First-principles data

## TiMo3CN3 in P3m1, [1-100], [0001] shear strain component = +1.12%
r2SCAN meta-GGA results
density of states within about 0.2 eV of the Fermi level: 0.309 states/eV per atom
energy relative to the unstrained cell: 0.923 meV/atom
shear stress: 2.624 GPa

## lithium mercury carbide LiHgC12 in P6/mmm
PET-MAD-S 1.6 (machine-learned potential) results
energy of formation: -0.1 eV per atom